Formula & Symmetry & expt. & Theory & Formation energy [eV per atom] \\
\hline
Ca$_2$PF & Pnma & - & HSE06 & -2.30 \\
SrCu2O2 & I41/amd & - & PBE0 & -1.46 \\
Cu2CdGeTeS3 & Cm & - & r2SCAN+rVV10 & -0.41 \\
BiNbTi$_2$ & P4$_2$/mmc & - & r2SCAN & -0.11 \\
pyrochlore V$_2$Lu$_2$O$_7$ & - & - & r2SCAN+U & -3.18 \\
TiRh$_2$Ge & I4/mmm & - & r2SCAN & -0.83 \\
Al$_4$GaCuSe$_8$ & P-4 & - & r2SCAN & -0.87 \\
HgK$_4$P$_2$ & R-3m & - & HSE06+D3 & -0.44 \\
In$_2$CuPd$_5$ & P4/mmm & - & revTPSS & -0.48 \\
akimotoite (MgSiO3) & R-3 & formation enthalpy -1486.6 kJ/mol (ilmenite, 298.15 K) & r2SCAN & -2.96 \\
Rh$_3$Ba$_4$C$_5$ & C2/m & - & r2SCAN & -0.20 \\
double perovskite TaLa$_2$LiO$_6$ & - & - & r2SCAN & -3.39 \\
L11 CuNi & - & - & PBEsol & 0.01 \\
Ca$_2$AsI & R-3m & - & r2SCAN+rVV10 & -1.65 \\
CdMg$_2$Se$_3$ & Cc & - & r2SCANh & -1.27 \\
VSiO$_3$ & C2/c & - & r2SCAN & -2.71 \\